Crystal	Space group	System	Functional	Remark	Result
clean (101̄0) surface of AlN	-	N atom (bonded to 2 C and Hf, and to Al of the surface; one of 2 alike) of adsorbed HfCp(NMe2)3 (with a ligand detached from its metal), 0.59 nm⁻² coverage	r2SCAN on r2SCAN+rVV10 geometries	partly dissociated, with a bond stretched by over 18%; at best metastable, as a reacted form is lower	ground-state Bader charge of N -1.46 e; Bader charge on N in the core-hole state, including the charge of the hole -1.29 e; gain in QTAIM electron population of the adsorbate due to the core hole (exaggerates the charge transfer) 0.20; CLS_max − CLS_min for N 1s over like atoms (initial state) 0.25 eV
wurtzite GaN	P63mc	Mg on Ga's site next to Sn on Ga's site, charge 0, atom: N with 2 Ga at 1.93 Å, 1 Sn at 2.01 Å and 1 Mg at 2.06 Å, 2.0 Å from the defect	r²SCAN	-	ground-state Bader charge of N -1.69 e; shift in the QTAIM atomic charge of N from its value in the defect-free crystal -0.08 e
h-boron nitride	P6₃/mmc	vacancy-C pair (V_B–C_B), at the measured lattice, charge -2, atom: N with 1 C at 1.28 Å and 1 B at 1.41 Å, 1.3 Å from the defect	r²SCAN	-	ground-state Bader charge of N -1.67 e; shift in the QTAIM atomic charge of N from its value in the defect-free crystal 0.55 e
monoclinic ZrO₂(010) sandwiched between TiN(001) electrodes with an excess of 5.5 O atoms/nm²	-	added N atom (bonded to 1 N at 1.36 Å, 2 Ti at 2.00 to 2.03 Å and 1 Zr at 2.35 Å; 0.7 Å outside the electrode's outer plane) at N on O's site (0.7 Å outside the electrode's outer plane) in a stack	r²SCAN	one small model of the interface; includes a wider rearrangement of the stack; atoms move off their sites	ground-state Bader charge of N -0.96 e
hydroxylated monoclinic HfO₂(1̄11) surface (2.3 terminal OH/nm², 2.3 bridging OH/nm²)	-	N atom (in C4H12N2Sn; bonded to 2 C and Sn, and to Hf of the surface) of the adsorbed product of the step O-H* + O-Sn(NMe2)3* → (O)2Sn(NMe2)2* + HNMe2 (earlier: Sn(NMe2)4 binds at O-H and loses NMe2 as HNMe2), 0.76 nm⁻² coverage	r2SCAN on r2SCAN+rVV10 geometries	the product may have lower forms	ground-state Bader charge of N -1.23 e; Bader charge on N in the core-hole state, including the charge of the hole -1.19 e; gain in QTAIM electron population of the adsorbate due to the core hole (exaggerates the charge transfer) 0.27
distorted form of the adsorbate-free c-TaN(100) surface	-	surface N atom (bonded to 5 Ta, and to Ti of the adsorbate; 0.6 Å below the adsorbate-free surface's top heavy atom) beside intact adsorbed TiCl4, 0.65 nm⁻² coverage	r2SCAN on r2SCAN+rVV10 geometries	the thin slab distorts; the surface is metastable, as it has a lower form	ground-state Bader charge of N -1.82 e; Bader charge on N in the core-hole state, including the charge of the hole -1.50 e
clean (110) surface of GaAs	-	N atom (bonded to 2 C and Zr; one of 2 alike) of intact adsorbed ZrCp(NMe2)3, 0.74 nm⁻² coverage	r2SCAN on r2SCAN+rVV10 geometries	-	ground-state Bader charge of N -1.27 e; Bader charge on N in the core-hole state, including the charge of the hole -1.21 e; gain in QTAIM electron population of the adsorbate due to the core hole (exaggerates the charge transfer) 0.21; CLS_max − CLS_min for N 1s over like atoms (initial state) 0.32 eV
clean (100) surface of TiN	-	surface N atom (bonded to 5 Ti, and to W of the adsorbate; level with the adsorbate-free surface's top heavy atom) beside intact adsorbed WCl5, 0.86 nm⁻² coverage	r2SCAN on r2SCAN+rVV10 geometries	-	ground-state Bader charge of N -1.82 e; Bader charge on N in the core-hole state, including the charge of the hole -1.53 e